copper disulfide (CuS2) (#205) was studied in DFT-r2SCAN, where its magnetic moment equals 0.0 μ_B/atom. tantalum diphosphide (TaP2) (#12) was studied in DFT-r2SCAN, where its magnetic moment equals 0.0 μ_B/atom. Within r²SCAN+rVV10, defect chalcopyrite CdGa2S4 (I-4) is found to have a magnetic moment of 0.0 μ_B/atom. Cs4NaGdO4 (I222) was studied in DFT-r2SCAN (remark: the magnetic order is undecided), where its magnetic moment equals 0.7 μ_B/atom. Within r²SCAN+rVV10, LuPd2Ge2 (#139) is found to have a magnetic moment of 0.0 μ_B/atom. RaAl2Ge2 (P4/nmm) was studied in DFT-r2SCAN, where its magnetic moment equals 0.0 μ_B/atom. Within DFT-r2SCAN, cubic dititanium carbide is found to have a magnetic moment of 0.0 μ_B/atom. Within DFT-r2SCAN, BaDy2NiO5 (#71) (remark: 4f moments left out) is found to have a magnetic moment of 0.0 μ_B/atom. Ra2ScGaO5 (P-6m2) was studied in DFT-r2SCAN, where its magnetic moment equals 0.0 μ_B/atom. Within DFT-r2SCAN, Na4V2O7 (#19) is found to have a magnetic moment of 0.0 μ_B/atom. CuAlS2 (Cmmm) was studied in HSE06+D3, where its magnetic moment equals 0.0 μ_B/atom. KScSeS (#156) was studied in r²SCAN+rVV10, where its magnetic moment equals 0.0 μ_B/atom. CsBaInTe3 (#12) was studied in DFT (LDA), where its magnetic moment equals 0.0 μ_B/atom. Within r²SCAN+rVV10, TlSnCl5 (#12) is found to have a magnetic moment of 0.0 μ_B/atom. LuIr3B2 (#191) was studied in DFT-r2SCAN, where its magnetic moment equals 0.0 μ_B/atom. Within DFT-r2SCAN, CaPtGe3 (I4mm) is found to have a magnetic moment of 0.0 μ_B/atom. YSbI (C2/m) was studied in r²SCAN+rVV10, where its magnetic moment equals 0.0 μ_B/atom. Tm5Pd2Tl (#123) was studied in DFT-r2SCAN (remark: 4f moments left out), where its magnetic moment equals 0.0 μ_B/atom. Within DFT-r2SCAN, CoAl3O6 (#148) is found to have a magnetic moment of 0.0 μ_B/atom. Within r²SCAN+rVV10, Na2Sc4Pd5 (I4/mmm) is found to have a magnetic moment of 0.0 μ_B/atom. TiAuAl (#194) was studied in DFT-r2SCAN, where its magnetic moment equals 0.0 μ_B/atom. YScAl2O6 (#11) was studied in DFT-r2SCAN, where its magnetic moment equals 0.0 μ_B/atom. Within DFT-r2SCAN, Th2Rh2Pb (#15) is found to have a magnetic moment of 0.0 μ_B/atom. YPt3 (#194) was studied in DFT-r2SCAN, where its magnetic moment equals 0.0 μ_B/atom.